Calculated properties

formula & symmetry & case & method & remark & result \\
\hline
monoclinic hafnium oxide & - & (C$_{O}$ + Mg$_{Hf}$) complex, charge +2, at a 3-fold site of O, C1 symmetry, atom: the defect's C, with 2 O, 1 Mg and 2 Hf as neighbours & r2SCAN & - & maximum eigenvalue of the atom's 3×3 on-site Hessian block (all other atoms frozen) 49.5 eV/Å²; second-largest eigenvalue of the single-atom Hessian (all other atoms frozen) 34.9 eV/Å²; self-force constant along the softest principal axis with the rest of the lattice frozen 12.3 eV/Å² \\
diamond cubic silicon & No. 227 & (C$_{Si}$ + N$_{i}$) complex, charge -1, Cs symmetry, atom: the defect's N, with 2 Si as neighbours & r2SCAN & - & maximum eigenvalue of the atom's 3×3 on-site Hessian block (all other atoms frozen) 67.1 eV/Å²; second-largest eigenvalue of the single-atom Hessian (all other atoms frozen) 5.61 eV/Å²; self-force constant along the softest principal axis with the rest of the lattice frozen 0.82 eV/Å² \\
Si2N2O & Cmc21 & Al on Si's site next to interstitial H, charge 0, C1 symmetry, atom: the defect's H, with 1 N as neighbours & r2SCAN & - & maximum eigenvalue of the atom's 3×3 on-site Hessian block (all other atoms frozen) 37.9 eV/Å²; second-largest eigenvalue of the single-atom Hessian (all other atoms frozen) 4.75 eV/Å²; self-force constant along the softest principal axis with the rest of the lattice frozen 3.41 eV/Å²; harmonic zero-point energy difference (H minus D) 93 meV \\
low quartz (silica) & - & (C$_{O}$ + Ga$_{Si}$) complex, charge -1, C1 symmetry, atom: the defect's C, with 1 Si and 1 Ga as neighbours & r2SCAN & - & maximum eigenvalue of the atom's 3×3 on-site Hessian block (all other atoms frozen) 40.3 eV/Å²; second-largest eigenvalue of the single-atom Hessian (all other atoms frozen) 8.67 eV/Å²; self-force constant along the softest principal axis with the rest of the lattice frozen 3.41 eV/Å² \\
wurtzite gallium nitride & No. 186 & (Fe$_{Ga}$ + Si$_{Ga}$) complex, charge +1, C1 symmetry, atom: the defect's Si, with 4 N as neighbours & r2SCAN & - & maximum eigenvalue of the atom's 3×3 on-site Hessian block (all other atoms frozen) 30.3 eV/Å²; second-largest eigenvalue of the single-atom Hessian (all other atoms frozen) 29.7 eV/Å²; self-force constant along the softest principal axis with the rest of the lattice frozen 28.6 eV/Å² \\
beta-silicon nitride & - & (Mg$_{Si}$ + H$_{i}$) complex, charge -1, C1 symmetry, atom: the defect's H, with 1 N as neighbours & r2SCAN & further local modes may be missing & maximum eigenvalue of the atom's 3×3 on-site Hessian block (all other atoms frozen) 30.1 eV/Å²; second-largest eigenvalue of the single-atom Hessian (all other atoms frozen) 6.56 eV/Å²; self-force constant along the softest principal axis with the rest of the lattice frozen 3.95 eV/Å²; harmonic zero-point energy difference (H minus D) 92 meV \\
4H-SiC & P63mc & Mg on Si's site next to interstitial H, 4H polytype, charge -1, Cs symmetry, atom: the defect's H, with 1 C and 1 Mg as neighbours & r2SCAN & - & maximum eigenvalue of the atom's 3×3 on-site Hessian block (all other atoms frozen) 34.1 eV/Å²; second-largest eigenvalue of the single-atom Hessian (all other atoms frozen) 5.15 eV/Å²; self-force constant along the softest principal axis with the rest of the lattice frozen 1.73 eV/Å²; harmonic zero-point energy difference (H minus D) 86 meV \\
cubic indium phosphide & No. 216 & (Be$_{In}$ + H$_{i}$) complex, charge 0, C3v symmetry, atom: the defect's Be, with 1 H and 3 P as neighbours & r2SCAN & further local modes may be missing & maximum eigenvalue of the atom's 3×3 on-site Hessian block (all other atoms frozen) 8.50 eV/Å²; second-largest eigenvalue of the single-atom Hessian (all other atoms frozen) 8.50 eV/Å²; self-force constant along the softest principal axis with the rest of the lattice frozen 3.01 eV/Å² \\
monoclinic ordered Hf$_{0.5}$Zr$_{0.5}$O$_2$ & No. 7 & (Va$_{Zr}$ + H$_{i}$) complex, polar orthorhombic phase, Hf and Zr in alternate (001) planes, charge -1, C1 symmetry, atom: the defect's H, with 1 O as neighbours & r2SCAN & - & maximum eigenvalue of the atom's 3×3 on-site Hessian block (all other atoms frozen) 43.5 eV/Å²; second-largest eigenvalue of the single-atom Hessian (all other atoms frozen) 3.67 eV/Å²; self-force constant along the softest principal axis with the rest of the lattice frozen 1.11 eV/Å²; harmonic zero-point energy difference (H minus D) 88 meV \\
α-Al2O3 & R-3c & Si on Al's site, charge -1, C3 symmetry, atom: the defect's Si, with 3 O as neighbours & r2SCAN & - & maximum eigenvalue of the atom's 3×3 on-site Hessian block (all other atoms frozen) 32.3 eV/Å²; second-largest eigenvalue of the single-atom Hessian (all other atoms frozen) 32.3 eV/Å²; self-force constant along the softest principal axis with the rest of the lattice frozen 25.2 eV/Å² \\
baddeleyite (zirconia) & - & (Si$_{Zr}$ + O$_{i}$) complex, charge 0, at a 3-fold site of O, C1 symmetry, atom: the defect's Si, with 5 O as neighbours & r2SCAN & the structure may be metastable in r2SCAN & maximum eigenvalue of the atom's 3×3 on-site Hessian block (all other atoms frozen) 34.2 eV/Å²; second-largest eigenvalue of the single-atom Hessian (all other atoms frozen) 31.1 eV/Å²; self-force constant along the softest principal axis with the rest of the lattice frozen 22.0 eV/Å² \\
hafnon (hafnium silicate) & - & (Ti$_{Hf}$ + H$_{i}$) complex, charge +1, C1 symmetry, atom: the defect's H, with 1 O as neighbours & r2SCAN & - & maximum eigenvalue of the atom's 3×3 on-site Hessian block (all other atoms frozen) 39.7 eV/Å²; second-largest eigenvalue of the single-atom Hessian (all other atoms frozen) 4.64 eV/Å²; self-force constant along the softest principal axis with the rest of the lattice frozen 1.94 eV/Å²; harmonic zero-point energy difference (H minus D) 90 meV \\